DFT results

Crystal & Case & Method & Remark & E$_{t}$ − E$_{v}$ (+4/+3), a-InGaZnO$_{4}$ [eV] \\
\hline
N on O's site near the interface of amorphous SiO2 on amorphous InGaZnO4 (model 2) & 6.4 Å into the amorphous InGaZnO4 from interface 1 & HISS & one site in one model; a metastable level in HSE06; the glass itself may hold the carrier; includes a wider rearrangement of the stack; an unsure charge correction; the same calculation in HSE06 missed its lab check & 2.87 \\